Q: What does PBEsol give for the (010) surface of Mg2AgInSe4 (Cm) (4.3 Å film)?
A: The ionisation energy is 5.76 eV.

Q: What does TASK give for the (100) surface of Rb2PdSe2 (Immm) (7.6 Å film)?
A: The ionisation energy is 2.49 eV.

Q: What does r2SCAN give for a (010)-oriented surface of GaAlSSe₂ (Cc) (5.7 Å film)?
A: The ionisation energy is 6.18 eV.

Q: What does SG4 give for a (100)-oriented surface of Rb₂AgBiCl₆ (I4/m) (14.6 Å film)?
A: The ionisation energy is 5.74 eV.

Q: What does HISS+SOC give for the (110) surface of post-perovskite MgGeO3 (Cmcm) (8.1 Å film)?
A: The ionisation energy is 7.80 eV.

Task: estimate the HISS result for a (100)-oriented surface of Ag₃AsS₄ (Pmn2₁) (11.6 Å film).
Answer: ionisation energy 6.74 eV

Task: estimate the HSE06 result for a (100)-oriented surface of SrCaMgAsSb (Cmc2₁) (6.7 Å film).
Answer: ionisation energy 3.93 eV

Task: estimate the r2SCAN result for a (001)-oriented surface of LiO₂ (Pbca) (11.0 Å film).
Answer: ionisation energy 5.22 eV